elementary step Co(CH₂CHCH₂)(CO)₃* ⟶ Co(CH₂CHCH₂)(CO)₂* + CO* on CoSi₂(111) (Si termination) precovered with 6.1 CH₂CHCH₂/nm², 1.49 nm² cell by rev-vdW-DF2 (remark: the surface itself rearranges; a lower path may have been missed) -> breaking Co-C bond distance at the TS 3.12 Å, transition-state imaginary-mode wavenumber with immobile slab atoms, sign dropped 50 cm^-1, q_ads(TS), net Bader charge -0.02 e, ZPE(TS) − ZPE(reactant state) -0.08 eV